DFT results

[r2SCAN+rVV10] tetragonal TaMoN (001) deposited on orthorhombic Sc2Se3 (001) (remark: this method failed a lab check: work of separation): work of separation = 0.814 J/m²
[r2SCAN+rVV10] cubic BaO (100) deposited on hexagonal Al5C3N (0001): work of separation = 0.960 J/m², shortest distance across = 1.91 Å, interface dipole = -2.08 eV
[r2SCAN+rVV10] R-3m Bi4Se3(0001) on I-42m Cu2CdSnTe4(101): shortest distance across = 2.96 Å, interface dipole = -0.484 eV
[r2SCAN+rVV10] Fm-3m Au(100) on I4/mmm Ba2ZrO4(001) (remark: this method failed a lab check: work of separation): work of separation = 0.853 J/m²